First-principles data

Within WC, o-hafnia (space group Pca2$_{1}$, no. 29) (uniaxial [100] strain of +3%) is found to have a calculated lowest direct band-gap energy E$_{dir}$ of 4.453 eV. Measurements on unstrained HfO2 (phase not stated) find a smallest direct gap of 5.9 eV.